Calculated properties

| Crystal | System | Functional | Remark | Distance from the C atom to its nearest neighbour, Mo (charge -1) [Å] | Displacement of the C atom from the lattice site (charge -1) [Å] | Distance from the C atom to its nearest neighbour, Te (charge -2) [Å] | Displacement of the C atom from the lattice site (charge -2) [Å] |
|---|---|---|---|---|---|---|---|
| 2H-molybdenum ditelluride | C-on-Mo substitution | DFT-HSE06 | this charge state isn't settled | 1.97 | 2.68 | 2.16 | 0.87 |